[r2SCAN] Ga2Al6N6AsP (Cm, monoclinic), under uniaxial strain of +1% in the [100] direction: distance from phosphorus to the furthest atom in its first coordination sphere = 2.293 Å, average lateral strain = -0.209 %
[PBEsol] Li2MnSiSe4 (I-42m, tetragonal), (001) biaxial strain, ε = +1.5%: CBM effective mass = 1.42 m_e